Computed values

When Cs2FeCl5 in P21/c is calculated with r2SCAN+U+rVV10, the closest Fe–Cl contact distance is 2.19 Å and the closest Cs–Cl contact distance is 3.28 Å.

We ran r2SCAN+rVV10 on AgSbSe3 in C2/m, monoclinic and found that its minimum Se–Se interatomic distance is 2.32 Å, its closest Ag–Se contact distance is 2.64 Å and its closest Sb–Se contact distance is 2.73 Å.

When Sn3Fr2Te5 in C2/m, monoclinic is calculated with r2SCAN+rVV10, the closest Sn–Te contact distance is 2.83 Å and the closest Fr–Te contact distance is 3.85 Å.

We ran r2SCAN+rVV10 on K2ZrBr4Cl2 in C2/m and found that its closest Zr–Cl contact distance is 2.46 Å, its closest Zr–Br contact distance is 2.63 Å and its closest K–Cl contact distance is 3.14 Å.

We ran r2SCAN meta-GGA on WC-type chromium monocarbide and found that its closest Cr–C contact distance is 2.03 Å.

When Zn9Ni3Sc in C2/m, monoclinic is calculated with r2SCAN meta-GGA, the closest Ni–Zn contact distance is 2.42 Å and the closest Sc–Zn contact distance is 2.89 Å.

We ran r2SCAN+U on ZnFe(CO3)2 in P-1 and found that its closest C–O contact distance is 1.28 Å, its closest Zn–O contact distance is 2.09 Å and its closest Fe–O contact distance is 2.13 Å.

We ran r2SCAN+rVV10 on Sn3Se2S2 in C2/m, monoclinic and found that its closest Sn–S contact distance is 2.65 Å and its closest Sn–Se contact distance is 2.70 Å.

When AuCsI2Cl2 in P21/c, monoclinic is calculated with r2SCAN+rVV10, the closest Au–Cl contact distance is 2.31 Å, the closest Au–I contact distance is 2.64 Å and the closest Cs–Cl contact distance is 3.54 Å.

We ran r2SCAN+rVV10 on K2HgPt(CN)6·2H2O in P21/c, monoclinic and found that its closest O–H contact distance is 0.97 Å, its closest C–N contact distance is 1.16 Å, its closest Pt–C contact distance is 1.97 Å, its closest Hg–C contact distance is 2.03 Å and its closest K–O contact distance is 2.70 Å.

We ran r2SCAN meta-GGA on In3IrSr in P21/m, monoclinic and found that its closest Ir–In contact distance is 2.68 Å and its closest Sr–Ir contact distance is 3.33 Å.

When GaCo2LaC in Cmcm, orthorhombic is calculated with r2SCAN meta-GGA, the closest Co–C contact distance is 1.76 Å, the closest Co–Ga contact distance is 2.51 Å and the closest La–C contact distance is 2.75 Å.

When C10H22O4 in P21/c, monoclinic is calculated with r2SCAN+rVV10, the closest H–O contact distance is 0.98 Å and the closest C–H contact distance is 1.09 Å.

When CaPt3In6 in P21/m is calculated with r2SCAN meta-GGA, the closest Pt–In contact distance is 2.67 Å and the closest Ca–Pt contact distance is 3.16 Å.

When Ir4HfY2Si3 in P-4m2, tetragonal is calculated with r2SCAN meta-GGA, the closest Ir–Si contact distance is 2.39 Å, the closest Hf–Ir contact distance is 2.60 Å and the closest Y–Si contact distance is 3.10 Å.

We ran r2SCAN meta-GGA on NbRh6In5 in Cmmm and found that its closest Nb–Rh contact distance is 2.72 Å and its closest Rh–In contact distance is 2.73 Å.

We ran r2SCAN meta-GGA on ordered Cs0.5Na0.5BF4 in R-3, rhombohedral and found that its closest B–F contact distance is 1.40 Å, its closest Na–F contact distance is 2.29 Å and its closest Cs–F contact distance is 3.09 Å.

We ran r2SCAN+rVV10 on SnCrTe4 in Imma, orthorhombic and found that its closest Cr–Te contact distance is 2.72 Å and its closest Sn–Te contact distance is 2.91 Å.

When Ga7CuSr2 in P-4m2, tetragonal is calculated with r2SCAN meta-GGA, the closest Cu–Ga contact distance is 2.55 Å, the minimum Ga–Ga interatomic distance is 2.55 Å and the closest Sr–Ga contact distance is 3.31 Å.

We ran r2SCAN meta-GGA on ZnRh6Y5 in Immm, orthorhombic and found that its closest Y–Rh contact distance is 2.76 Å and its closest Rh–Zn contact distance is 2.85 Å.

When SrMgTe2 in R-3m is calculated with r2SCAN+rVV10, the closest Mg–Te contact distance is 3.02 Å and the closest Sr–Te contact distance is 3.29 Å.

We ran r2SCAN meta-GGA on Ga6Ag2Sr in Immm, orthorhombic and found that its minimum Ga–Ga interatomic distance is 2.50 Å, its closest Ag–Ga contact distance is 2.62 Å and its closest Sr–Ga contact distance is 3.24 Å.

When AgCeKS3 in Cmcm, orthorhombic is calculated with r2SCAN+rVV10, the closest Ag–S contact distance is 2.47 Å, the closest Ce–S contact distance is 2.75 Å and the closest K–S contact distance is 3.17 Å.

When BiAm3O3 in C2/m is calculated with r2SCAN meta-GGA, the closest Am–O contact distance is 2.26 Å and the closest Bi–Am contact distance is 3.36 Å.